Calculated properties

| Formula | Space group | Case | Method | Remark | Mean electron mass [m_e] |
|---|---|---|---|---|---|
| VF2 | P42/mnm | +1% biaxial strain in the (001) plane, other dimensions held | GGA-PBE | - | 0.56 |
| SrBaHfSnO6 | P4/mmm | - | r²SCAN | - | 0.39 |
| SnGe3Se4 | Pm | - | GGA-PBE | - | 0.22 |
| Ga4AlP5 | R3m | under +2.25% shear between [11-20] and [1-100] | vdW-DF-C09 | - | 0.33 |
| lithium tellurite | Cmm2 | - | PBE+D4 | - | 0.86 |
| Y2HfGeO7 | Cm | - | r²SCAN | - | 0.60 |
| fluorite magnesium difluoride | - | - | revPBE | - | 0.50 |
| AsPN2Cl4 | Cm | +4.5% uniaxial strain along [010] | PBE+D3(BJ) | doubtful | 3.42 |
| Mo2SSe3 | - | sheet, biaxially strained in plane by +1.6% | GLLB-SC | - | 0.42 |
| BaSrZr2O6 | P4/mmm | (110) in-plane biaxial strain of -2.4%, no out-of-plane cell relaxation | GGA-PBE | - | 0.48 |
| SiGeO4 | P21/c | ε_biax = +2.25% in the (001) plane | r²SCAN | - | 0.36 |
| SrAl2ZrO6 | I-42m | external pressure of 10 GPa | DFT-LDA | - | 1.20 |
| PbMnSe2 | I41/amd | - | GGA-PBEsol | doubtful: the gap is so narrow that the bands may be inverted | 0.18 |
| Ag2TaNbO6 | R3 | ε_biax = +1.6% in the (11-20) plane | GGA-PBEsol | - | 0.57 |
| Sr2HgB2O6 | R-3m | - | LAK | - | 0.39 |
| BaCaSn2O6 | P4/mmm | - | mBJ | - | 0.27 |
| TiSn4S10 | P-3m1 | - | GLLB-SC | - | 1.02 |
| Sc3GaN4 | R-3m | uniaxial [11-20] strain of +2.25% | GGA-PBEsol | doubtful: the gap is so narrow that the bands may be inverted | 0.39 |
| cadmium(II) chloride | - | sheet | r²SCAN | - | 0.47 |
| Ga2S2Te | I41md | (001) in-plane biaxial strain of -3.6%, no out-of-plane cell relaxation | GGA-PBEsol | - | 0.32 |
| Mg2ZnO3 | P-3m1 | ε_biax = +0.5% in the (11-20) plane | PBEsol+D3 | - | 0.30 |
| SnSi3O8 | P2/m | - | GGA-PBEsol | - | 0.43 |
| CeOTe | F-43m | - | GGA-PBE | doubtful | 3.87 |
| Pb2HfZrO6 | R3m | (11-20) in-plane biaxial strain of +2.4%, no out-of-plane cell relaxation | vdW-DF-cx | - | 0.40 |
| InYAl2N4 | P-42m | +1.5% biaxial strain in the (110) plane | GGA-PBEsol | - | 0.20 |
| Sc5InN6 | P2/m | - | r²SCAN | - | 0.32 |
| Mg2GeZnO4 | Amm2 | - | GGA-PBEsol | - | 0.77 |
| ZrSi3O8 | Fmm2 | uniaxial [001] strain of -3% | GGA-PBE | - | 0.69 |
| InAl4Sb5 | R3m | external pressure of 3 GPa | r2SCAN+rVV10 | doubtful | 0.32 |
| Lu4Ag2LiCuS8 | Cm | ε_biax = -1.5% in the (001) plane | PBEsol+D3(BJ) | doubtful | 0.70 |
| lanthanum scandium oxide | P3m1 | - | AM05 | - | 1.00 |
| germanium carbide | R-3m | - | DFT-LDA | - | 0.30 |